Simulation summary

When the gas-phase reaction RuF6 + SiH4 → RuHF5 + SiH3F is calculated with PBE0-D3(BJ) (remark: not checked against measurements; a species has a lower, rearranged form), the ΔH_298K for the reaction is -141.4 kJ mol⁻¹ and the molar reaction entropy Δ_rS_m at 298 K and 1 bar is 41 J/(mol K).
We ran ωB97M-V//PBE0-D3(BJ) on the gas-phase reaction CH3CH(CH3)NCHCHO → CH3CHCH2 + NHCHCHO (remark: not checked against measurements) and found that its ΔH_298K of reaction is 95.3 kJ mol⁻¹.
We ran ωB97M(2)//PBE0-D3(BJ) on the gas-phase reaction W((CH3)3CN)2(N(CH3)2)2 → W((CH3)3CN)2(N(CH3)2) + N(CH3)2 (remark: not checked against measurements) and found that its ΔH_298K of reaction is 359.9 kJ mol⁻¹.
We ran r2SCAN-D4//PBE0-D3(BJ) on the gas-phase reaction BH2(tBu) → BH + isobutane (remark: not checked against measurements; the program warned about an electronic state) and found that its ΔH_298K for the reaction is 365.6 kJ mol⁻¹.
When the gas-phase reaction AlBrI2 → AlBrI + I is calculated with r2SCAN+rVV10//PBE0-D3(BJ) (remark: not checked against measurements), the ΔH_298K of reaction is 313.7 kJ mol⁻¹.
We ran r2SCAN-D4//ωB97X-D3(BJ) on the gas-phase oxidative addition CoCp(CO) + N2H4 → Co(NH2)2Cp(CO) (remark: the same calculation in ωB97M-V missed its lab check on transition metals' reaction enthalpies) and found that its 298 K reaction enthalpy is -92.4 kJ mol⁻¹.
We ran optB88-vdW//PBE0-D3(BJ) on the gas-phase reaction CH2CHCCH → CHCHCCH + H (remark: not checked against measurements) and found that its ΔH_298K of reaction is 464.4 kJ mol⁻¹.
We ran ωB97M-V//PBE0-D3(BJ) on the gas-phase reaction Si(NHEt)(NMe2)3 → Si(NH2)(NMe2)3 + C2H4 (remark: not checked against measurements) and found that its ΔH_298K for the reaction is 70.0 kJ mol⁻¹, its ΔG (298 K, 1 bar) is 18 kJ mol⁻¹, its ΔG (500 K, 1 bar) is -18 kJ mol⁻¹ and its ΔG (700 K, 1 bar) is -55 kJ mol⁻¹.